Calculated properties

At the harmonic transition-state theory on RPBE//rev-vdW-DF2 level, the reaction CHCCHCCH* → CHCCHCC* + H* on Al/Co-terminated CoAl(110) shows a log10 of the rate constant of the forward reaction in s⁻¹ at 200 °C of 5.1, a log10 of the rate constant of the forward reaction in s⁻¹ at 300 °C of 6.5, a log10 of the rate constant of the forward reaction in s⁻¹ at 400 °C of 7.6 and a log10 of the site-normalized backward rate constant in s⁻¹ at unit coverages, 300 °C of 5.2. According to DFT-HSE06, ZrO2:Sr (Pca2₁, 3.12% cation-site substitution, 1.56% of O sites vacant for charge balance) (fully relaxed Zr31SrO63 supercell, one special quasi-random structure) has a mean static dielectric constant at fixed strain of 25.1, a static relative permittivity ε_r along the long axis a at constant strain of 21.4, a constant-strain static dielectric constant, b-axis component of 26.3 and a static dielectric tensor component ε_33 at fixed strain, with 3 along the polar axis c of 27.5. At the ωB97M-V//ωB97X-D3(BJ) level, the gas-phase dissociative ionization e⁻ + Ru(PhEt)(chd) → Ru(PhEt)⁺ + chd + 2 e⁻ (PhEt: ethylbenzene, chd: 1,3-cyclohexadiene) (remark: not checked against measurements) shows a thermodynamic threshold energy at 0 K of 9.43 eV. At the rev-vdW-DF2//r2SCAN+rVV10 level, the reaction Ru(dmbd)(CO)3 → C9H9O3Ru* + H* (by C-H scission, on the surface's metal atoms; Ru(dmbd)(CO)3 = tricarbonyl(2,3-dimethylbutadiene)ruthenium) on (2×1)-O/Mo(110) with 1/2 ML of O at 3-fold sites (lateral cell area: 1.12 nm²) (remark: r2SCAN+rVV10 missed its lab check on barriers; includes a rearrangement of the surface) shows an E_TS − E_IS, with the adsorbed state as initial state (IS) of 1.86 eV.